Calculated properties

Q: What does ωB97M-V//r2SCAN+rVV10 give for the reaction O-H* + Hf(NEtMe)4 → O-Hf(NEtMe)3* + HNEtMe (first ligand exchange) on Cl-treated α-Al2O3(0001) with 5.1 terminal Cl and 5.1 μ-OH per nm² (1.37 nm² surface cell) (remark: r2SCAN+rVV10 missed its lab check on barriers; other bonds change too; the path ends above the lowest product, and the step's own rise may be far lower)?
A: The overall kinetic barrier for reaction and desorption (largest cumulative climb between any state and a later one) is 2.62 eV.

Task: estimate the HSE06-D3(BJ)//r2SCAN+rVV10 result for the ligand transfer F* + CCl4 → Cl* + CFCl3, which hands Cl to a top Al atom (originally bonded to 5 F) on α-AlF3(01-12) at its fivefold-coordinated site (1.92 nm² surface cell) (remark: r2SCAN+rVV10 missed its lab check on barriers; the ligand ends on another atom; the saddle may be that of another motion).
Answer: overall barrier height with desorption, max(Ej − Ei) for state j after state i 0.63 eV

Task: estimate the BEEF-vdW on rescaled rev-vdW-DF2 geometries result for P diffusing outward at the Cu(100) surface (P coverage 1.7 nm⁻², outward, lowest-energy site at 2.15–4.3 Å depth → lowest-energy surface site) (remark: not checked against measurements; the saddle leads to a state with a displaced host atom).
Answer: overall activation energy (no ZPE) 0.18 eV

Q: What does RPBE//r2SCAN+rVV10 give for the reaction N-H* + HfCl4 → N-HfCl3* + HCl (first ligand exchange) on β-Si3N4(0001) with 6.0 NH2 and 6.0 NH per nm² (1.50 nm² cell) (remark: r2SCAN+rVV10 missed its lab check on barriers; a higher saddle may lie on the way; a lower path may exist; the path ends above the lowest product, and the step's own rise may be far lower)?
A: The overall kinetic barrier for reaction and desorption (largest cumulative climb between any state and a later one) is 1.26 eV.